DFT results

According to ωB97X-D3(BJ), the reactant-side complex in the gas-phase protolytic ligand exchange RhCl3 + CH3CH(CH3)OH → Rh(CH3CH(CH3)O)Cl2 + HCl (singlet spin state) has a total Hirshfeld charge on the first reactant's atoms of -0.21 e. According to ωB97X-D3(BJ), the reactant complex of the gas-phase ligand exchange Ni(acac)2 + Si2H6 → NiH(acac) + CH3C(O)CHC(CH3)OSiH2SiH3 (triplet; acac: acetylacetonate) has a total Hirshfeld charge on the first reactant's atoms of 0.02 e and a net spin population on the first reactant's atoms of 1.96.